Computed values

* bare AlN(101̄0) surface, ordered monolayer of the carboxylic acid C19H38O2 (R-COOH → RCOO* + H*, R = octadecyl, H* on a surface anion): optB88-vdW on rev-vdW-DF2 geometries (remark: not checked against measurements; a small difference, which magnifies errors) reaction energy per added molecule (on going from 2.59 to 3.24 per nm², negative if favourable) -6.9 eV, reaction energy per added molecule (on going from 3.24 to 4.32 per nm², negative if favourable) -4.7 eV